| formula | space group | functional | result |
|---|---|---|---|
| Sr3In2(PO4)4 | P21/c, monoclinic | r2SCAN | elastic constant (C46) 0.0 GPa |
| LaBiRu2O7 | Imma, orthorhombic | r2SCAN | elastic constant (C11) 300 GPa; elastic constant (C12) 122 GPa; elastic constant (C13) 146 GPa; elastic constant (C22) 315 GPa; elastic constant (C23) 134 GPa; elastic constant (C33) 294 GPa |
| ZrTi2ZnC | P4/mmm, tetragonal | r2SCAN | elastic constant (C11) 322 GPa; elastic constant (C12) 72.6 GPa; elastic constant (C13) 49.4 GPa; elastic constant (C33) 351 GPa; elastic constant (C44) 80.7 GPa; elastic constant (C66) 102 GPa |
| NbAsO4 | Pna21 | r2SCAN | elastic constant (C44) 41.2 GPa; elastic constant (C55) 42.7 GPa; elastic constant (C66) 23.9 GPa |
| ZrIrPdIn | F-43m, cubic | r2SCAN | elastic constant (C11) 193 GPa; elastic constant (C12) 172 GPa; elastic constant (C44) 76.3 GPa |
| tribarium tungstate | P1, triclinic | r2SCAN | elastic constant (C44) 38.6 GPa; elastic constant (C55) 30.5 GPa; elastic constant (C66) 42.2 GPa; elastic constant (C14) 1.2 GPa; elastic constant (C15) -5.2 GPa; elastic constant (C16) 6.2 GPa |
| Ca7Mg2N6 | C2/m | r2SCAN | elastic constant (C46) 28.8 GPa |
| Cu4HfSe4 | I-42m, tetragonal | r2SCAN | elastic constant (C11) 103 GPa; elastic constant (C12) 43.5 GPa; elastic constant (C13) 50.9 GPa; elastic constant (C33) 100 GPa; elastic constant (C44) 32.9 GPa; elastic constant (C66) 40.2 GPa |
| Mg4ZnO5 | C2/m | r2SCAN | elastic constant (C46) 20.3 GPa |
| nickel phosphate | P-1, triclinic | r²SCAN+U | elastic constant (C24) -23.2 GPa; elastic constant (C25) -0.1 GPa; elastic constant (C26) 4.4 GPa; elastic constant (C34) 28.9 GPa; elastic constant (C35) 21.7 GPa; elastic constant (C36) 0.1 GPa |
| Eu3RuO7 | Cmcm, orthorhombic | r2SCAN | elastic constant (C44) 62.4 GPa; elastic constant (C55) 94.7 GPa; elastic constant (C66) 73.2 GPa |
| VZn7 | Fm-3m, cubic | r2SCAN | elastic constant (C11) 118 GPa; elastic constant (C12) 72.6 GPa; elastic constant (C44) 57.3 GPa |
| MgGeP | P-3m1, trigonal | r2SCAN | elastic constant (C11) 106 GPa; elastic constant (C12) 53.7 GPa; elastic constant (C13) 17.8 GPa; elastic constant (C33) 152 GPa; elastic constant (C44) 23.8 GPa; elastic constant (C14) -0.6 GPa |
| MgIr | C2/m, monoclinic | r2SCAN | elastic constant (C44) 71.4 GPa; elastic constant (C55) 70.4 GPa; elastic constant (C66) 57.7 GPa; elastic constant (C15) 0.6 GPa; elastic constant (C25) -10.5 GPa; elastic constant (C35) -4.5 GPa |
| Sr2AgGe | P21/m, monoclinic | r2SCAN | elastic constant (C46) 1.0 GPa |
| Zr5Nb | Cmmm, orthorhombic | r2SCAN | elastic constant (C11) 134 GPa; elastic constant (C12) 71.4 GPa; elastic constant (C13) 89.0 GPa; elastic constant (C22) 125 GPa; elastic constant (C23) 67.0 GPa; elastic constant (C33) 134 GPa |